Calculated properties

At the EAM (force field) level, FePt₆Pd in No. 139 shows a bulk modulus of 287 GPa.
At the PBEsol level, NpCl₃ in No. 176 shows a bulk modulus of 39 GPa.
According to PBEsol, SrAu₅ in No. 191 has a bulk modulus of 114 GPa.
At the MACE-MPA-0 (machine-learned potential) level, ordered ZrSiTe₀.₅Se₀.₂₅S₀.₂₅ in No. 39 (remark: doubtful: it relaxed to a cell whose proportions differ from the given one's by over 8%) shows a bulk modulus of 70 GPa.
According to rVV10, C10H4Cl2N4Se4 in P21/c has a bulk modulus of 16 GPa.
At the PET-OMat-S (machine-learned potential) level, TiTaAl₆ in No. 12 shows a bulk modulus of 118 GPa.
At the optB88-vdW level, CdSe in No. 194 shows a bulk modulus of 62 GPa. When CdSe (wurtzite, P63mc) is measured, the bulk modulus is 53.7 GPa.
At the MACE-MPA-0 (machine-learned potential) level, VSnO₂ in No. 166 (remark: doubtful: the cell is unstable against strain in DFT) shows a bulk modulus of 121 GPa.